First-principles data

Formula & Space group & Case & Method & Result \\
\hline
zinc silicon nitride & R-3m & lattice parameters set to ZnGeN2 values & DFT-PBEsol & single-crystal elastic constant C33 357.4 GPa; single-crystal elastic constant C44 30.36 GPa; polycrystalline Poisson's ratio ν (Hill average) 0.301; polycrystalline P-wave velocity 6.858 km s⁻¹; polycrystalline shear wave velocity 3.662 km s⁻¹; Debye temperature from elastic constants 575.5 K \\
indium(II) sulfide & - & two-dimensional structure & DFT-PBE & electron affinity 3.77 eV \\